Computed values

At the MS2 level, Al5 As6 Ga3 In4 P6 (P1) (remark: doubtful: it includes the strain energy of another functional's geometry) shows a formation enthalpy of -0.42 eV atom⁻¹.